Calculations on the surface reaction H2_ads + F_ads → HF_ads + H_ads on Mo(110) with r²SCAN+rVV10//rev-vdW-DF2 (remark: not checked against measurements) yield a reaction energy (each species adsorbed separately) of 0.75 eV.